DFT results

Task: estimate the WC result for CsNCO (space group R3m) (remark: doubtful).
Answer: hole effective mass mh* harmonically averaged over directions 2.551 mₑ

Task: estimate the rev-vdW-DF2 result for IrTeCl (space group P3m1, no. 156).
Answer: hole effective mass mh* harmonically averaged over directions 0.873 mₑ, isotropic shear modulus μ (Hill approximation) 21.14 GPa, Young's modulus (Voigt–Reuss–Hill average) 53.69 GPa, C11 119.4 GPa and C12 41.98 GPa